{"compound": "AlIn7Ba2", "space_group": "P-4m2, no. 115", "method": "LDA", "electronic density of states near the Fermi level (within about 0.4 eV) [states/eV per atom]": 0.317}
{"compound": "In3Se4", "system": "2D sheet", "method": "r²SCAN+SOC", "electronic density of states near the Fermi level (within about 0.4 eV) [states/eV per atom]": 0.175}
{"compound": "IrLi5O4", "space_group": "C2/m, no. 12", "system": "neutral H_i, 30-atom cell", "method": "BLYP", "electronic density of states near the Fermi level (within about 0.4 eV) [states/eV per atom]": 0.292, "electron spin polarization in an energy window around EF [%]": -70.22, "total spin magnetic moment of the cell [μB]": 5, "max. atomic spin moment ms [μB]": 1.261}
{"compound": "RhNbZr2", "space_group": "P4/mmm, no. 123", "system": "Ir_Rh, 1 in 8", "method": "WC", "electronic density of states near the Fermi level (within about 0.4 eV) [states/eV per atom]": 1.001}